Computed values

Calculations on bis(ethylcyclopentadienyl)ruthenium adsorbed on a full inhibitor layer of 3-hexyne (bound by hexyne → C6H9* + ½ H2; 3.4 per nm²) on W (110), bare (1.48 nm² surface unit cell, gas-phase pressure of 10 Pa) with transition-state theory on r2SCAN+rVV10 (remark: not checked against measurements; with estimated vibrations) yield a common logarithm of the fraction of sites occupied by the intact molecule at equilibrium at 250 °C, disregarding reactions of -7.9.
Calculations on hexagonal HfIr3B4 (P6_3/m) (r²SCAN geometry) with HSE06 + Boltzmann transport with a constant mean free path (remark: not checked against measurements) yield a three-axis average of the transverse orbital MR at a field-mean free path product of 100 T nm of 0.85 %, a three-axis average of the transverse orbital MR at a field-mean free path product of 1000 T nm of 31 %, a three-axis-averaged longitudinal orbital magnetoresistance at Bλ = 100 T·nm of 0.49 % and a three-axis-averaged longitudinal orbital magnetoresistance at Bλ = 1000 T·nm of 18 %.
With PBEsol on r2SCAN geometries, we obtain for the intrinsic-type stacking fault on the (111) plane of cubic Si (Fd-3m) (ε⊥ = −3% (tension positive), energies as enthalpies at the resulting constant normal stress) (remark: not checked against measurements) a fault energy per unit area of 62.3 mJ/m².
Calculations on gaseous RhBr with ωB97M-V//PBE0-D3(BJ) (remark: spin-orbit coupling is treated only roughly) yield a spin multiplicity of the ground state of 3.
Calculations on Zn in place of one Co atom in the top plane of the ferromagnetic Co(0001) surface with RPBE on rescaled rev-vdW-DF2 geometries (remark: the same calculation in rev-vdW-DF2 missed its lab check on pure metals) yield a formation energy of substitutional Zn on the Co site, referenced to solid Zn and ferromagnetic solid Co of -0.46 eV and a seg. energy (ref. like site at depth 4.0 Å, negative favors this site) of -0.67 eV.
Calculations on orthorhombic Y3Pd2Si3 (Cmcm) (crystal structure from r²SCAN, cell edges a, b, c in order of increasing length) with LAK + Boltzmann transport with a constant mean free path (remark: the same calculation in r2SCAN missed its lab check; so anisotropic that a polycrystal's value can lie far from the mean) yield an ordinary Hall coefficient for B ∥ a and ωcτ ≪ 1 at 295 K (RH < 0 for electrons) of -3.11 ×10⁻¹⁰ m³/C, an ordinary Hall coefficient R0 at 295 K in a weak field parallel to b (negative for electron-like carriers) of 8.18 ×10⁻¹⁰ m³/C, a low-field ordinary Hall coeff. (295 K, B ∥ c, n-type negative) of 8.46 ×10⁻¹⁰ m³/C and a direction-averaged ordinary low-field Hall coefficient RH at 295 K (negative for electrons) of 4.51 ×10⁻¹⁰ m³/C.
With B2GP-PLYP-D3(BJ)//ωB97X-D3(BJ), we obtain for the electron-induced loss of a singly charged chlorine cation from gas-phase ZrCl4 leaving neutral ZrCl3 and 2 free electrons (remark: not checked against measurements) an Eth (thermochemical, 0 K) of 17.82 eV.
Calculations on the reaction O-AlMe(OiPr)* + H2O → O-Al(OH)(OiPr)* + CH4 (co-reactant's ligand exchange; following O-H* + AlMe2(OiPr) → O-AlMe(OiPr)* + CH4; the grafted Al is bonded to one O and one OH of the surface) on α-cristobalite SiO2(101) with 4.9 single silanols per nm² (1.63 nm² cell) with ωB97M-V//r2SCAN+rVV10 with a CCSD(T) cluster correction (remark: not checked against measurements) yield a pre-reaction adsorption energy, negative when bound of -0.80 eV, an energy change on going from the separated reactants to the separated products of -1.47 eV, an energy change from separated reactants to products still adsorbed on the surface of -1.64 eV and a desorption energy of the volatile product of 0.17 eV.
With r2SCAN+rVV10, we obtain for the band of the torsion of SH bonded to Zn (mixed with the torsion of SH2 bonded to Zn; the lower in wavenumber of 2 such; one mode per cell) on ZB ZnS(110) at a coverage of 1 H2S per top-layer Zn (2/3 as H2S*, 1/3 as SH* + H*) (cell area 1.2 nm²) (remark: not checked against measurements) an integrated IR absorption intensity per cell, polarised along the surface normal of 0.1 km/mol.
With ωB97M-V/C-PCM//B3LYP-D4, we obtain for the aqueous cleavage of the Si-Si bond of Si(BH3⁻)(SiH3)(OH)-SiH3 (a cluster model of silicon with boron) by HF2⁻ (extra explicit H2O: 3, etchant: 1 mol/L, pathway: direct, no adduct) (remark: this method missed its lab check; continuum solvation is poor at so high a charge) a complexation free energy at 25 °C (reactant complex minus separated reactants) of 24.9 kJ mol⁻¹, a free energy of activation for step 1 (Si-Si bond rupture with Si-F bond formation) relative to the separate reactants at 25 °C of 87.8 kJ mol⁻¹, an intermediate free energy referenced to the free reactants (bond broken, entering group bonded to the centre, 25 °C) of 54.3 kJ mol⁻¹, a G(TS2, 3 H transfers) − G(separated reactants) at 25 °C of 60.1 kJ mol⁻¹ and a ΔG(separated reactants → product complex) at 25 °C of -71.4 kJ mol⁻¹.
Calculations on the HF + GeCl3(OGeH3) reaction yielding GeFCl3 + GeH3(OH) in water (undissociated solutes at 1 mol L⁻¹ in pure water, no explicit solvent molecules) with r2SCAN-D4/SMD//B3LYP-D4 (remark: checked against only a few measurements; the continuum hydrates HF too weakly) yield a Gibbs free energy of reaction at 25 °C of -4.5 kJ mol⁻¹.
Calculations on CsCl-type CaCd (r²SCAN geometry) with r2SCAN with spin–orbit coupling + Boltzmann transport with a constant mean free path (remark: the same calculation in r2SCAN missed its lab check) yield an apparent carrier density 1/(e·abs(⟨RH⟩)) at 295 K of 14.2 ×10²² cm⁻³ and a μH(295 K) per nm of mean free path of 0.407 cm² V⁻¹ s⁻¹.
With ωB97M-V/SMD//B3LYP-D4, we obtain for the second intermediate in the aqueous cleavage of the Si-N bond of SiH-NH at a corner of the cage Si4(NH)6, whose other corners bear H (a cluster model of silicon nitride) by acid hydrolysis with H3O⁺ (3 further explicit waters, etchant at 1 mol/L, associative path; at this point: adduct) (remark: a structure keeps a stray imaginary mode) a Wiberg bond order (WBO) of the silicon–nitrogen bond to the leaving group of 0.37, an IAO atomic charge at the Si centre of 1.48 e, a partial charge on the leaving nitrogen from intrinsic atomic orbital analysis of -0.96 e and a bond order (Wiberg) of the new Si–O linkage of 0.46.
With LAK ΔSCF on r2SCAN geometries, we obtain for a Ga atom (neighbours O at 1.86, 1.86 and 1.88 Å; H at 1.60 Å; nearest metal Ga at 3.02 Å; 1.6 Å from the defect) at an O vacancy holding two H (charge 0; as two H on metals; the missing O was bonded to 3 Ga; nearest metals Ga at 1.8 Å, Ga at 2.0 Å, Ga at 2.4 Å, Ga at 2.8 Å and Zn at 3.2 Å) in a-InGaZnO (In:Ga:Zn = 1:4:1) (remark: not checked against measurements; a learned potential made the glass) a Ga 2p core-level shift (CLS) from the mean Ga binding energy in the pristine film of -0.02 eV.
With transition-state theory on RPBE//r2SCAN+rVV10, we obtain for the reaction H* + H* → H2(g) (recombinative desorption) at the two atoms of one dimer (Si-H and Si-H) on H-terminated Si(001)-(2×1) with one subsurface C atom directly below the reaction site (2.36 nm² surface cell) (remark: r2SCAN+rVV10 missed its lab check on barriers) a lg(k/s⁻¹) at 400 °C of -4.8, a lg(k/s⁻¹) at 600 °C of -0.6, a lg(k/s⁻¹) at 800 °C of 2.0 and a lg(k/s⁻¹) at 1000 °C of 3.8.
Calculations on a free-standing (100) film of 6 cation layers cut from polar orthorhombic (Pca21) Hf0.5Zr0.5O2 (polar axis c, Hf and Zr in alternate planes, 1×2 cell, bare, doped with 1 Ti for Hf per 51 Å² cell, dopants in the outermost cation layer at the face with the lower vacuum level before doping) with LDA on r2SCAN+rVV10 geometries (remark: the same calculation in r2SCAN+rVV10 missed its lab check; the doped film is only metastable with the dopants in the middle) yield a segregation energy relative to the slab center (negative = favorable) of -0.875 eV per Ti.
Calculations on the band of the Hf-O stretch of OH bonded to Hf (one mode per cell) at the reacting site before the step O-H* + MoO2Cl2 → O-MoO2Cl* + HCl on OH-covered monoclinic HfO2(-111) (2.3 terminal OH nm⁻², 2.3 bridging OH nm⁻²) (cell area 1.3 nm²) with r2SCAN+rVV10 yield an average length of the bonds undergoing the stretching vibration of 2.037 Å and an interatomic force constant along the bond axis, from the Cartesian Hessian of 12.6 eV/Å².
With optB88-vdW//r2SCAN+rVV10, we obtain for the reaction Hf(OtBu)4 → C16H35HfO4* + H* (by C-H scission; Hf(OtBu)4 = tetrakis(tert-butoxo)hafnium) at a full inhibitor layer of acetic acid (bound by AcOH → C2H3O2* + ½ H2; 7.6 per nm²) on bare Ru(0001) (1.57 nm² cell) (remark: not checked against measurements; from a constrained structure, not a true saddle; the inhibitors move aside, over an unknown barrier) an apparent activation energy relative to the separated reactants of 4.00 eV, an activation barrier relative to the adsorbed state of 5.02 eV and an ETS(inhibited) − ETS(uninhibited), each at its best site of 5.72 eV.
With PBEsol, we obtain for anatase-phase TiO2 in which tellurium replaces 3 of the titanium atoms in 8 formula units (SQS, no configurational averaging, zero stress, space group: P1, axes: ideal anatase cell, a ≤ b) (remark: the same calculation in r2SCAN+rVV10 missed its lab check; the anatase cell is partly reconstructed; the cell is polar, so this may be a frozen ferroelectric's response) an a-axis soft-mode frequency of 239 cm-1, a soft-mode frequency along the b axis of 143 cm-1, a wavenumber of the soft transverse optical phonon polarised along c of 40 cm-1, a relative weight of the soft mode in the phonon part of the permittivity (E ∥ a) of 0.08, a soft-mode fraction of the ionic dielectric tensor component ε_ion,bb of 0.10 and a fraction of the c-axis ionic permittivity due to the soft mode of 0.23.
Calculations on an O atom (bonded to 1 In, 1 Ga and 2 Zn; 3.28 Å from the defect) at an O vacancy (charge 0; the missing O was bonded to 3 In; nearest metals In at 1.8 Å, In at 2.3 Å, In at 2.3 Å, Ga at 3.6 Å and Zn at 3.6 Å) in amorphous InGaZnO4 of low density (5.53 g/cm³) with r²SCAN (remark: such values missed their lab check; a learned potential made the glass; the sign means little, as η is near 1) yield a ¹⁷O C_Q of 2.06 MHz and an EFG tensor asymmetry of 0.90.
With ωB97X-D3(BJ), we obtain for the Cu(CH3N(CH3)CHCH(CH3)O)(dmap) + H2 product channel of the gas-phase Cu(dmap)2 + H reaction (dmap: 1-dimethylamino-2-propoxide) a r(C–H) of the reacting bond in the first reactant of 1.10 Å, a Mayer bond order of the reacting C-H bond in the first reactant of 0.90, a Cu Hirshfeld charge (first reactant) of 0.57 e and a q(C) at the reaction center of reactant 1 (Hirshfeld) of -0.04 e.
Calculations on a Zn atom (bonded to 3 O and 1 H; to 4 O without the defect; 1.74 Å from the defect) at an O vacancy holding one H (charge +1; as H on metal; the missing O was bonded to 1 Ga and 3 Zn; nearest metals Zn at 1.5 Å, Zn at 2.1 Å, Zn at 2.1 Å, Ga at 2.4 Å and Zn at 3.4 Å) in amorphous ternary oxide containing gallium and zinc in a mole ratio of 1 to 5 with LAK on r2SCAN geometries (remark: such values missed their lab check; a learned potential made the glass) yield a ⁶⁷Zn quadrupole coupling C_Q (eQV_zz/h) of 16.1 MHz.
With optB88-vdW on rev-vdW-DF2 geometries, we obtain for an ordered monolayer of the phosphonic acid C6H6F9O3P (R-PO(OH)2 → RPO3H* + ½ H2, R = 1H,1H,2H,2H-perfluorohexyl) on bare (111)-oriented copper surface (Γ = 3.64 molecules nm⁻², 2/cell) (remark: this kind of calculation missed its lab check; such changes were mostly too negative; noisy by about 0.05 eV) a ΔWF upon coating of 0.48 eV.
Calculations on polar orthorhombic (Pca21) HfO2 with Sn on 3.12% of the cation sites (stress-free, one quasi-random Hf31SnO64 cell, single domain, axis 1 the long one and 3 along the polarization as counted from fluorite) with r2SCAN+rVV10 (remark: not checked against measurements) yield an elastic stiffness coefficient c44 (Voigt notation) of 99 GPa, an elastic stiffness coefficient c55 (Voigt notation) of 97 GPa and an elastic stiffness coefficient c66 (Voigt notation) of 141 GPa.
Calculations on an O atom (bonded to 2 In, 1 Ga and 1 Zn; 3.57 Å from the defect) at interstitial H (charge -1; as a hydroxyl; nearest metals In at 2.4 Å, In at 2.5 Å, Ga at 2.9 Å, Ga at 2.9 Å and In at 3.1 Å) in a-InGaZnO (In:Ga:Zn = 4:2:3) with r²SCAN (remark: not checked against measurements; a learned potential made the glass; it may ionize in a larger cell; metals trap two of the electrons, and in HSE06 such forms are almost never as stable as charge +1; includes a lasting rearrangement of the glass; without the cell's charged background, about 0.2 eV higher per unit of positive charge; with the core hole its sign may differ) yield an O 1s BE shift (initial state only) vs. mean O BE of the defect-free film of 0.27 eV and an initial-state O 1s core-level shift (CLS) from the same atom's binding energy in the pristine structure of 0.15 eV.
Calculations on the aqueous Si(SiH3)(OH)2-H + H2O reaction (Si-H cleavage, Si cluster model) (3 additional explicit water molecules, pure water, associative mechanism) with ωB97M-V/C-PCM//B3LYP-D4 (remark: this method missed its lab check) yield a complexation free energy at 25 °C (reactant complex minus separated reactants) of 10.4 kJ mol⁻¹, a free energy of the adduct intermediate relative to the isolated reactants at 25 °C of 94.9 kJ mol⁻¹, a free energy of the Si–H cleavage/H-transfer transition state TS2 at 25 °C relative to the reactants at infinite separation of 100.5 kJ mol⁻¹ and a ΔG(separated reactants → product complex) at 25 °C of -75.8 kJ mol⁻¹.
Calculations on hexagonal NbI3 (P6_3/mcm) with rev-vdW-DF2 (remark: has imaginary modes; open d shells are described poorly without a U; on a k-mesh that can miss the band edges) yield a theoretical band gap Eg of 0.0 eV.
With r2SCAN+rVV10, we obtain for an O vacancy near the SiO2/4H-SiC interface on the polar basal-plane faces (0.4 Å into the amorphous SiO2 from interface 2, the C face, (000-1), of 4H-SiC against SiO2, total charge 0, reaction: Si-C + H2O → Si-OH + H-C) (remark: one path at one site in one model; not checked against measurements) a forward barrier height of 0.21 eV, an energy of the transition state relative to the final state of 3.10 eV and an energy difference between final and initial states, E_f − Ei of -2.90 eV.
With ωB97X-D3(BJ), we obtain for gaseous SbH2(NH2) (name: amidodihydridoantimony) a zero point energy (ZPE) of 1.076 eV, a lowest vibrational frequency in the harmonic approximation of 244 cm-1 and a highest harmonic frequency of 3662 cm-1.
Calculations on one NH3 molecule in sp²-bonded amorphous BN (lowest-energy site in one cell, centered 1.93 Å from the nearest atom of the pristine glass, shortest contact N–B 1.58 Å) with rev-vdW-DF2 on r2SCAN+rVV10 geometries (remark: not checked against measurements; the glass is a bond-switching model; bonds of the glass change; for the intact gas, which may also react with the glass) yield a ΔE_sol (free gas → dissolved state, negative if exothermic) of -1.64 eV.
Calculations on the band of the wag of SiH2 bonded to Si (mixed with the wag of H bonded to two Si; one mode per cell) at the reacting site after the step Si2H6(g) → Si2H5* + H* (at the two atoms of one dimer (bare Si and bare Si)) on clean Si0.75Ge0.25(001)-2×1 (2.4 nm² cell) with PBEsol (remark: the product may have lower forms) yield an ω_harm of 754 cm-1.
Calculations on BC* → B* + C* on the Rh(211) surface with rev-vdW-DF2 (remark: this method missed its lab check) yield a barrier height from the adsorbed reactant to the transition state of 0.53 eV.